Formula	Symmetry	Case	Functional	Result
2H-MoSe2	P63/mmc	holes	HSE06 + spin-orbit coupling	(S²σ/τ)_max at T = 300 K 6.9 ×10¹⁰ W/(m K² s); (S²σ/τ)_max at T = 600 K 21 ×10¹⁰ W/(m K² s); (S²σ/τ)_max at T = 900 K 40 ×10¹⁰ W/(m K² s)
BaCoO₈P₂	No. 148	T/K = 600	r²SCAN+U	cubic-to-harmonic force ratio in percent at classical thermal displacements 21; four-phonon scattering as a percentage of all scattering of heat-carrying phonons 11; coherences' conductivity κC as a percentage of total lattice thermal conductivity 16